Computed values

At the r2SCAN shifted to the HSE06 gap level, TaVIr2Ge2 (Pm, monoclinic) shows a refractive index at 589 nm (at 3° from c) of 5.65, a refractive index at 589 nm (nearly perpendicular to the bc plane) of 5.75 and a refractive index at 589 nm (along b) of 5.94.

At the r2SCAN+rVV10 shifted to the HSE06 gap level, α-ZnC2O4·2H2O shows a refractive index at 589 nm (at 3° from a) of 1.49, a refractive index at 589 nm (nearly perpendicular to the ab plane) of 1.61 and a refractive index at 589 nm (along b) of 1.76.

At the r2SCAN shifted to the HSE06 gap level, Tl2BaRuF8 (P2/m, monoclinic) shows a refractive index at 589 nm (at 37° from a) of 1.69, a refractive index at 589 nm (along b) of 1.75 and a refractive index at 589 nm (at 42° from c) of 1.80.

At the r2SCAN shifted to the HSE06 gap level, Zn2BeO3 (Imm2) shows a refractive index at 589 nm (along a) of 1.88, a refractive index at 589 nm (along b) of 1.90 and a refractive index at 589 nm (along c) of 1.90.

According to r2SCAN shifted to the HSE06 gap, Al3Np(BO3)4 (C2, monoclinic) has a refractive index at 589 nm (at 47° from a) of 1.71, a refractive index at 589 nm (at 24° from c) of 1.77 and a refractive index at 589 nm (along b) of 1.79.

At the r2SCAN shifted to the HSE06 gap level, Li4BeO3 (Cc) shows a refractive index at 589 nm (along b) of 1.62, a refractive index at 589 nm (at 7° from a) of 1.63 and a refractive index at 589 nm (nearly perpendicular to the ab plane) of 1.65.

At the r2SCAN shifted to the HSE06 gap level, K2Pd3US6 (Fmmm, orthorhombic) shows a refractive index at 589 nm (along a) of 2.43, a refractive index at 589 nm (along b) of 2.49 and a refractive index at 589 nm (along c) of 2.51.

According to r2SCAN shifted to the HSE06 gap, LiAlGeS4 (I-4, tetragonal) has a refractive index at 589 nm (across c) of 2.24 and a refractive index at 589 nm (along c) of 2.27.

According to r2SCAN+rVV10 shifted to the HSE06 gap, Na2LiScBr6 (R3, rhombohedral) has a refractive index at 589 nm (across c) of 1.87 and a refractive index at 589 nm (along c) of 1.88.

According to r2SCAN+rVV10 shifted to the HSE06 gap, C10H10BrO5P (P-1, triclinic) has a refractive index at 589 nm (at 42° from b) of 1.56, a refractive index at 589 nm (at 40° from a) of 1.83 and a refractive index at 589 nm (at 44° from c) of 2.35.

According to r2SCAN+rVV10 shifted to the HSE06 gap, beta-ReCl4 has a refractive index at 589 nm (along b) of 2.30, a refractive index at 589 nm (at 36° from c) of 2.36 and a refractive index at 589 nm (at 39° from a) of 2.82.

According to r2SCAN shifted to the HSE06 gap, CsGd2F7 (Cmmm, orthorhombic) has a refractive index at 589 nm (along a) of 1.49, a refractive index at 589 nm (along b) of 1.48 and a refractive index at 589 nm (along c) of 1.48.